Computed values

crystal & symmetry & system & method & unrelaxed formation energy E$_{f}$ [eV] & change in total magnetic moment [Bohr magnetons] \\
\hline
BeZnGe$_{2}$As$_{4}$ & #82 & neutral Zn-site vacancy (V$_{\mathrm{Zn}}$), zinc-rich environment & r2SCAN & 2.86 & 0.0 \\